Relaxed structures from a DFT study of interstitial C near the interface of nitrided SiO2 on the polar faces of 4H-SiC

They can include metastable forms and reference structures, such as a clean host or a free molecule. Learned potentials proposed many of the starting structures, and made any amorphous part.

A periodic cell (C167H6N26O124Si244, charge -2), relaxed in HSE06:
567
Lattice="10.6704 11.089 0 -11.524 11.089 0 -0.4669 -0.38 26.8402" pbc="T T T"
C -3.526 11.793 0.555
C 7.563 11.794 0.574
C 3.286 7.294 0.713
C 0.206 7.948 0.699
C -9.488 13.153 0.731
C 1.609 13.156 0.74
C 2.864 18.378 0.707
C -0.227 19.037 0.699
C -0.962 2.942 0.821
C -4.757 6.519 0.763
C -1.389 14.029 0.831
C -5.189 17.608 0.773
C 1.22 5.062 0.885
N -2.716 8.789 0.909
N 8.375 8.789 0.915
N -5.685 9.567 0.89
N 5.407 9.57 0.898
N -0.547 10.973 0.925
N 10.546 10.972 0.921
N -6.51 12.47 0.946
C 0.79 16.151 0.891
N -1.844 5.824 1.026
N -8.642 10.251 0.962
N 2.454 10.253 0.97
N 4.582 12.469 0.958
N -4.422 14.702 0.999
N 6.673 14.698 0.997
N -7.323 15.378 0.998
N 3.771 15.375 1.001
N -2.275 16.916 1.036
Si -6.067 7.855 1.305
Si 5.027 7.858 1.31
Si -1.046 9.291 1.323
Si -3.987 10.01 1.276
Si 7.105 10.01 1.285
Si -1.788 12.225 1.336
Si 9.307 12.225 1.333
Si 1.567 19.64 1.347
Si -1.478 20.379 1.324
Si 0.771 3.336 1.446
Si 2.95 5.52 1.449
Si -3.046 7.078 1.421
Si 1.993 8.554 1.357
Si -6.952 10.76 1.384
Si 4.142 10.762 1.397
Si -9.942 11.414 1.38
Si 1.155 11.418 1.388
Si -4.834 12.995 1.371
Si 6.257 12.995 1.383
Si -7.757 13.681 1.385
Si 3.337 13.681 1.397
Si -3.477 18.168 1.429
Si -2.317 4.138 1.456
Si -0.157 6.252 1.487
Si 0.343 14.425 1.456
Si -2.744 15.228 1.464
Si -5.676 15.87 1.465
Si 5.419 15.869 1.46
Si 2.521 16.607 1.453
Si -0.586 17.341 1.494
C -6.1 7.774 3.211
C 4.996 7.776 3.218
C 1.994 8.502 3.248
C -0.966 9.243 3.229
C -3.96 10.034 3.197
C 7.132 10.032 3.205
C -1.834 12.226 3.234
C 9.26 12.226 3.229
C 1.568 19.586 3.238
C -1.396 20.329 3.227
C 0.751 3.337 3.306
C -2.261 4.09 3.316
C 2.888 5.568 3.311
C -0.116 6.291 3.332
C -3.114 7.059 3.289
C -6.949 10.737 3.262
C 4.145 10.736 3.275
C -9.942 11.471 3.261
C 1.156 11.473 3.271
C -4.805 12.949 3.256
C 6.287 12.949 3.265
C -7.805 13.684 3.272
C 3.289 13.683 3.284
C 0.324 14.425 3.317
C -2.686 15.18 3.323
C -5.661 15.921 3.323
C 5.433 15.92 3.321
C 2.459 16.654 3.315
C -0.543 17.378 3.339
C -3.543 18.148 3.299
Si 0.303 1.608 3.896
Si 2.458 3.832 3.925
Si -0.546 4.564 3.936
Si -3.536 5.332 3.936
Si 4.588 6.066 3.924
Si 1.594 6.79 3.923
Si -1.404 7.542 3.92
Si -4.393 8.301 3.87
Si 6.702 8.3 3.881
Si -7.383 9.008 3.872
Si 3.713 9.008 3.884
Si 0.726 9.745 3.897
Si -2.253 10.493 3.867
Si 8.841 10.49 3.863
Si -5.24 11.233 3.89
Si 5.854 11.232 3.9
Si -8.232 11.962 3.901
Si 2.863 11.962 3.917
Si -0.122 12.697 3.912
Si -3.109 13.445 3.912
Si 7.984 13.445 3.908
Si -6.091 14.181 3.913
Si 5.002 14.181 3.923
Si 2.03 14.92 3.94
Si -0.971 15.652 3.95
Si -3.96 16.419 3.947
Si 4.159 17.154 3.924
Si 1.168 17.877 3.927
Si -1.83 18.628 3.927
Si 0.299 20.83 3.883
C 0.302 1.612 5.779
C 2.451 3.838 5.8
C -0.544 4.573 5.808
C -3.534 5.328 5.808
C 4.587 6.065 5.803
C 1.592 6.794 5.804
C -1.404 7.543 5.799
C -4.394 8.287 5.768
C 6.702 8.284 5.781
C -7.379 9.008 5.769
C 3.716 9.005 5.783
C 0.734 9.745 5.789
C -2.252 10.489 5.767
C 8.841 10.483 5.76
C -5.238 11.233 5.78
C 5.855 11.229 5.792
C -8.229 11.966 5.785
C 2.868 11.963 5.803
C -0.119 12.7 5.798
C -3.101 13.445 5.797
C 7.989 13.443 5.793
C -6.085 14.186 5.792
C 5.006 14.183 5.806
C 2.024 14.923 5.817
C -0.966 15.658 5.823
C -3.955 16.413 5.822
C 4.155 17.153 5.803
C 1.167 17.881 5.808
C -1.827 18.625 5.807
C 0.305 20.829 5.771
Si 0.74 3.339 6.413
Si -2.259 4.088 6.415
Si 2.881 5.566 6.42
Si -0.124 6.308 6.417
Si -3.113 7.054 6.425
Si -6.094 7.787 6.415
Si 5.001 7.786 6.427
Si 2.013 8.516 6.431
Si -0.973 9.264 6.423
Si -3.96 10.002 6.408
Si 7.135 10 6.416
Si -6.946 10.734 6.405
Si 4.148 10.73 6.424
Si -9.94 11.464 6.394
Si 1.162 11.469 6.429
Si -1.824 12.209 6.423
Si 9.268 12.201 6.401
Si -4.808 12.955 6.421
Si 6.284 12.951 6.429
Si -7.791 13.692 6.41
Si 3.299 13.687 6.437
Si 0.315 14.424 6.441
Si -2.676 15.172 6.436
Si -5.663 15.913 6.432
Si 5.432 15.916 6.429
Si 2.45 16.651 6.436
Si -0.543 17.391 6.434
Si -3.536 18.14 6.434
Si 1.588 19.607 6.42
Si -1.4 20.35 6.416
C -1.401 1.106 8.273
C 0.74 3.341 8.287
C -2.263 4.092 8.28
C -5.237 4.825 8.304
C 2.883 5.566 8.289
C -0.128 6.313 8.286
C -3.109 7.048 8.31
C -6.092 7.782 8.291
C 5.001 7.779 8.309
C -9.08 8.521 8.3
C 2.012 8.512 8.317
C -0.97 9.265 8.306
C -3.96 9.998 8.289
C 7.137 9.996 8.302
C -6.943 10.738 8.286
C 4.15 10.727 8.309
C -9.938 11.463 8.262
C 1.168 11.468 8.306
C -1.821 12.209 8.299
C -4.806 12.964 8.297
C 6.285 12.953 8.31
C -7.786 13.698 8.278
C 3.301 13.686 8.311
C 0.316 14.425 8.314
C -2.674 15.176 8.307
C -5.665 15.912 8.312
C 2.451 16.646 8.309
C -0.542 17.392 8.306
C -3.531 18.135 8.317
C -1.397 20.353 8.297
Si -1 2.839 8.867
Si -3.959 3.596 8.941
Si 1.168 5.1 8.887
Si -1.824 5.808 8.936
Si -4.819 6.551 8.945
Si -7.796 7.286 8.937
Si -2.677 8.777 8.939
Si -5.668 9.5 8.932
Si 5.43 9.495 8.949
Si -8.654 10.253 8.922
Si -11.632 10.984 8.936
Si -3.533 11.723 8.93
Si 7.567 11.72 8.937
Si -6.513 12.468 8.923
Si 4.575 12.454 8.948
Si -9.483 13.171 8.88
Si -1.399 13.938 8.938
Si -4.374 14.688 8.949
Si -7.373 15.419 8.941
Si 3.735 15.411 8.945
Si 0.739 16.159 8.947
Si -5.241 17.638 8.947
Si -0.122 19.117 8.943
Si -3.099 19.863 8.943
Si 3.295 7.282 8.955
Si 0.298 8.026 8.955
Si 2.441 10.235 8.959
Si -0.535 10.986 8.953
Si 1.596 13.187 8.957
Si -2.241 16.897 8.954
C -1.007 2.834 10.711
C 1.168 5.11 10.742
C -9.475 13.161 10.734
C -3.948 3.599 10.828
C -1.82 5.802 10.832
C -4.815 6.551 10.834
C -7.8 7.283 10.812
C -2.676 8.782 10.824
C -5.677 9.491 10.818
C 5.428 9.48 10.841
C 2.439 10.22 10.843
C -8.654 10.267 10.8
C -11.625 10.99 10.837
C -0.528 10.988 10.836
C -3.541 11.726 10.8
C 7.573 11.723 10.825
C 4.576 12.449 10.832
C -6.516 12.481 10.801
C 1.602 13.181 10.837
C -1.402 13.939 10.805
C -4.363 14.701 10.837
C -7.375 15.422 10.836
C 3.753 15.405 10.821
C 0.742 16.158 10.816
C -2.23 16.902 10.844
C -5.238 17.635 10.833
C -0.127 19.126 10.825
C -3.096 19.87 10.828
C 3.289 7.267 10.851
C 0.287 8.017 10.855
Si 0.737 3.335 11.136
Si -1.378 1.14 11.44
Si -2.226 4.063 11.441
Si -3.103 7.054 11.435
Si -9.083 8.539 11.413
Si -3.977 10.008 11.435
Si -6.943 10.753 11.415
Si -1.819 12.221 11.45
Si -4.808 12.973 11.43
Si 6.283 12.962 11.439
Si -7.812 13.696 11.443
Si 0.304 14.413 11.442
Si 2.46 16.628 11.433
Si -3.519 18.138 11.437
Si -5.224 4.827 11.487
Si 2.848 5.541 11.478
Si -0.117 6.279 11.488
Si 4.995 7.748 11.487
Si -6.111 7.762 11.488
Si 1.996 8.496 11.479
Si -0.973 9.287 11.476
Si 7.134 10 11.45
Si 4.146 10.719 11.455
Si -9.923 11.482 11.493
Si 1.17 11.47 11.531
Si 3.297 13.694 11.476
Si -2.637 15.176 11.491
Si -5.659 15.911 11.465
Si -0.515 17.396 11.498
Si -1.392 20.362 11.483
C 0.735 3.325 12.857
C -9.081 8.573 13.234
C 0.297 14.394 13.249
C -1.359 1.164 13.338
C -3.093 7.065 13.294
C -3.998 10.004 13.311
C 7.127 10.011 13.328
C 4.152 10.702 13.337
C -6.94 10.765 13.274
C -1.851 12.218 13.278
C -4.825 12.999 13.292
C 6.278 12.968 13.303
C -7.837 13.709 13.343
C 2.477 16.589 13.269
C -3.523 18.145 13.293
C -2.188 4.047 13.359
C -5.185 4.846 13.393
C 2.818 5.497 13.407
C -0.128 6.25 13.438
C 4.975 7.713 13.404
C -6.126 7.751 13.407
C 1.982 8.46 13.36
C -0.979 9.31 13.379
C 1.202 11.44 13.418
C 3.306 13.699 13.368
C -2.613 15.19 13.422
C -5.648 15.918 13.361
C -0.493 17.429 13.399
C -1.413 20.383 13.397
C -9.931 11.495 13.483
Si 0.371 1.831 13.881
Si -2.679 2.349 13.924
Si 2.215 3.732 13.862
Si -0.369 4.379 13.887
Si -3.435 5.339 13.917
Si 6.708 8.268 13.948
Si 3.693 8.976 13.916
Si -7.396 9.055 13.893
Si -2.313 10.554 13.919
Si 5.839 11.242 13.925
Si -5.264 11.27 13.898
Si -3.085 13.447 13.921
Si 1.932 14.907 13.92
Si -3.918 16.43 13.917
Si 1.319 17.908 13.95
Si 4.538 5.952 14.039
Si -1.418 7.591 13.95
Si -4.405 8.275 13.951
Si -10.356 9.694 14.046
Si 0.745 9.736 14.042
Si 8.823 10.539 13.956
Si -8.186 11.981 13.966
Si 2.898 11.965 13.973
Si -6.103 14.216 13.972
Si 5.022 14.219 13.984
Si -0.81 15.656 14.036
Si -1.83 18.636 13.961
Si -6.579 6.009 14.08
Si 1.57 6.725 14.068
Si -0.14 12.701 14.195
C 0.746 3.298 15.166
H -4.372 8.272 15.431
H 6.711 8.292 15.424
O -3.118 5.472 15.529
O 3.512 8.914 15.543
O -7.553 9.328 15.494
O -3.859 16.602 15.54
N 1.95 18.017 15.468
O -2.704 2.167 15.565
O -2.593 10.701 15.556
O 8.562 10.716 15.592
N -5.242 11.504 15.641
O 3.216 12.034 15.597
O -7.908 12.103 15.586
O -3.15 13.268 15.558
O 4.495 5.643 15.678
N -1.575 7.793 15.668
N 5.88 11.468 15.669
N -6.162 14.19 15.74
C 1.314 15.215 15.686
O 4.277 16.71 15.692
N -2.037 18.703 15.69
N 0.776 9.408 15.791
N 4.983 14.146 15.752
C 0.04 15.643 15.799
N 0.36 20.332 15.755
N 1.645 6.78 15.853
Si -8.747 8.411 16.157
Si -3.621 11.828 16.151
Si 7.495 11.816 16.177
Si -6.482 12.542 16.249
H 0.738 3.272 16.254
Si 2.155 8.42 16.276
Si 4.628 12.513 16.262
Si -2.092 6.339 16.424
Si -2.964 17.519 16.526
H 1.954 15.281 16.555
O -0.728 5.45 16.693
Si -0.584 8.8 16.675
Si -6.605 15.545 16.726
Si 4.676 15.539 16.733
Si -0.816 19.462 16.651
Si 0.618 6.265 17.162
Si -0.393 16.58 17.333
O -0.072 18.181 17.31
O -2.032 16.525 17.412
O -3.947 18.288 17.537
O -4.876 5.107 17.723
O 0.037 7.691 17.705
O -8.416 8.476 17.727
O -3.671 11.911 17.735
O -2.843 6.771 17.764
O 2.611 8.392 17.817
O -1.224 9.759 17.807
O 7.474 11.907 17.762
O -7.731 14.914 17.776
O -5.603 16.25 17.807
O 4.446 12.535 17.878
O -6.652 12.557 17.87
O 3.606 14.997 17.884
O -1.384 20.208 17.986
Si -4.184 6.315 18.524
Si -4.963 17.542 18.535
O 1.153 5.669 18.604
O -5.132 7.615 18.701
Si -7.637 13.568 18.689
Si 3.565 13.612 18.727
O 0.204 0.386 18.806
O 0.316 16.245 18.791
O 5.483 7.595 18.911
O -9.098 12.892 18.863
O 2.041 13.094 18.883
O -0.351 11.913 18.954
O 1.779 10.437 19.12
Si -1.154 10.518 19.221
Si 7.227 11.297 19.223
Si -4.001 11.39 19.209
Si -1.476 21.218 19.22
Si -8.647 8.705 19.272
Si 2.316 8.925 19.298
O -5.2 10.29 19.266
O 5.941 10.305 19.299
O -9.087 10.254 19.461
Si -9.876 11.661 19.526
Si 1.179 11.897 19.494
O 8.514 10.402 19.551
Si -5.62 8.775 19.72
O -2.658 10.676 19.708
Si 5.294 8.906 19.832
O -4.137 17.056 19.833
O -3.645 5.787 19.948
O 0.959 18.707 19.862
Si 0.657 6.386 20.008
O -7.199 8.606 19.992
Si 0.13 17.305 20.026
O -0.967 6.165 20.124
O 1.329 7.878 20.062
O 3.713 9.064 20.093
O -4.184 12.729 20.096
O 7.17 12.609 20.168
O 4.155 13.72 20.224
O -7.071 13.774 20.189
O -1.496 17.396 20.202
O -0.448 9.895 20.588
Si -2.288 5.446 20.748
O -2.747 14.98 20.687
Si -2.839 16.617 20.678
O -0.851 20.76 20.68
O -2.162 3.815 20.816
O -4.897 8.484 21.129
O -10.195 11.889 21.117
O 1.072 11.956 21.127
O 5.994 8.546 21.232
Si -3.705 13.784 21.23
Si -3.138 2.611 21.307
O 1.192 5.702 21.387
O 0.679 16.716 21.435
Si 4.699 13.622 21.73
Si -6.491 13.661 21.686
Si 0.197 10.761 21.815
O 6.132 14.375 21.789
O -5.087 14.465 21.76
Si -10.918 10.626 21.857
O 7.622 10.4 22.143
O -2.512 6.007 22.241
O -3.438 10.414 22.155
O 5.024 12.108 22.222
O -6.126 12.151 22.17
O -3.068 17.065 22.208
O -2.976 12.97 22.438
O -2.435 1.821 22.54
Si -4.451 9.21 22.478
Si 6.593 9.224 22.543
O -0.991 11.325 22.734
O -7.582 14.199 22.736
O -0.579 0.017 22.826
O -9.828 9.92 22.828
O 1.202 9.968 22.816
O 3.595 14.189 22.757
Si 1.279 5.789 22.99
Si 8.534 11.394 23.026
Si -2.565 11.49 22.966
Si 0.836 16.844 23.021
O -5.708 9.824 23.282
O -3.715 8.12 23.371
O 7.37 8.115 23.367
O 1.802 4.365 23.516
Si -3.354 6.566 23.476
O 2.342 6.905 23.464
O 5.414 9.838 23.452
O 1.424 15.442 23.537
Si -3.83 17.643 23.475
O 1.882 17.991 23.466
Si -6.223 11.322 23.554
Si 4.861 11.333 23.631
O -4.699 5.688 23.681
O -5.181 16.784 23.696
O -0.097 6.134 23.754
O -0.541 17.181 23.778
O -7.774 11.271 23.922
O 3.293 11.278 23.914
Si 3.153 3.662 24.017
Si 2.776 14.735 24.029
Si -9.056 10.348 24.186
Si 2 10.366 24.172
O -2.894 11.156 24.537
O 8.13 11.084 24.579
O -6.527 7.302 24.665
O 4.559 7.328 24.72
O 4.15 4.689 24.769
Si -5.806 5.858 24.832
O -2.462 6.525 24.806
Si -8.122 7.504 24.798
Si 2.962 7.524 24.809
O -5.372 11.978 24.788
O 3.779 15.757 24.777
O -2.915 17.596 24.789
Si 5.25 5.865 24.854
O 2.499 9.044 24.928
O 5.681 12.033 24.86
O -8.55 9.033 24.951
Si -0.974 6.052 25.111
O -8.893 13.629 25.058
O 2.233 13.618 25.068
Si -1.429 17.137 25.124
O -0.05 2.157 25.234
O -10.003 11.222 25.151
O 1.069 11.237 25.154
O -0.466 13.282 25.244
O -2.809 2.361 25.373
O -3.244 13.472 25.377
O -1.106 4.47 25.483
Si -3.91 11.97 25.517
Si 7.162 11.969 25.548
O -1.557 15.567 25.519
Si 1.428 1.655 25.698
Si 1.006 12.758 25.706
Si -1.352 2.913 25.847
Si -1.784 14.008 25.861
O -0.307 7.146 26.144
O 2.119 17.784 26.144
O -0.757 18.239 26.145
O -4.997 5.882 26.22
O 2.522 6.716 26.152
O -5.448 16.947 26.233
H 0.795 4.689 26.636
H 0.362 15.777 26.642
